Computed values

Q: What does PW91 give for SnGe2STe2 (Cm, #8)?
A: The calculated E_g (direct) is 0.613 eV.

Q: What does PBEsol give for Y2AlGaO6 (R3, #146)?
A: The incompressibility is 151 GPa.

Task: estimate the PBE result for C substituting for N (next to 6 In) in ScInAlN3 (P-3m1) (1 in 24) (remark: doubtful).
Answer: total spin magnetic moment of the cell 0.375 μ_B and largest atomic spin magnetic moment 0.102 μ_B

Task: estimate the PBE result for the (1 0 0) surface of MnP-type PtSi (11.3 Å thick).
Answer: mean nearest-neighbor separation 2.413 angstrom, geometric slab thickness excluding atomic radii 10.33 angstrom and shortest interatomic distance 2.367 angstrom

Task: estimate the LAK result for a neutral H interstitial in rock-salt TiN (Fm-3m) (32-atom cell).
Answer: DOS within ~0.4 eV of E_F 0.386 states/eV per atom

Task: estimate the HSEsol result for the (11-20) surface of Cd3Se2Te (P3m1, #156) (8.8 Å thick).
Answer: E_vac − E_VBM 6.1 eV

Task: estimate the vdW-DF2 result for a thin (0001)-oriented layer of Ga (ca. 12 Å thick, outermost gallium exchanged for aluminum).
Answer: work function Φ 4.2 eV

Task: estimate the PBE result for the (11-20) surface of InGaPSb (P3m1, #156) (8.4 Å thick).
Answer: conduction band minimum below the vacuum level 3.9 eV